* NiIrF6(0001) surface in P-31c, #163, Ni termination above 3 F, from the bulk band edges: r²SCAN ionization potential 8.01 eV